Simulation summary

r²SCAN on r²SCAN+rVV10 geometries gives a surface O atom (bonded to Si; accepting an H bond from N, accepting an H bond from O; level with the adsorbate-free surface's top heavy atom) beside reacted HNEtMe (turned into C3H10N (with H from the slab, with no bond to the surface)) on silanol-terminated α-quartz SiO2(0001) slab (geminal SiOH: 9.7 nm⁻²) (coverage 0.70 per nm²) (remark: other products may be lower) a ground-state q_Bader(O) of -1.50 e and a final-state Bader charge of O, including the core-hole charge of -0.84 e.
r2SCAN meta-GGA gives Sn on Si's site in Si2N2O (Cmc21) (charge 0) a net atomic charge from Bader analysis for one O atom 1.9 Å from the center of the defect of -1.45 e, an average net Bader charge of 3 nitrogen atoms at a distance of 2.0 Å from the defect centre of -2.07 e, an average net Bader charge of 5 silicon atoms at a distance of 3.1 Å from the defect centre of 3.13 e, an average net Bader charge of 2 nitrogen atoms at a distance of 3.2 Å from the defect centre of -2.31 e, an average net Bader charge of 2 silicon atoms at a distance of 3.2 Å from the defect centre of 3.12 e and a net atomic charge from Bader analysis for one O atom 3.3 Å from the center of the defect of -1.64 e.
r2SCAN meta-GGA gives the H(i)-H(i) complex in rutile titania (charge +2) a net atomic charge from Bader analysis for one O atom 2.6 Å from the center of the defect of -1.17 e, a net atomic charge from Bader analysis for one Ti atom 2.7 Å from the center of the defect of 2.34 e, a net atomic charge from Bader analysis for one O atom 2.8 Å from the center of the defect of -1.17 e, a net atomic charge from Bader analysis for one O atom 3.1 Å from the center of the defect of -1.18 e, a net atomic charge from Bader analysis for one O atom 3.3 Å from the center of the defect of -1.17 e and a net atomic charge from Bader analysis for one O atom 3.4 Å from the center of the defect of -1.17 e.
r2SCAN meta-GGA gives the Hf(In)-O(i) complex in bixbyite indium(III) oxide (charge +1, on the In site with 6 O at 2.13 to 2.23 Å, atom: O with 1 O at 1.48 Å, 1 Hf at 2.08 Å and 1 In at 2.13 Å, part of the defect) an O Bader charge q (ground state) of -0.68 e and a change in O Bader charge relative to the perfect crystal of 0.61 e.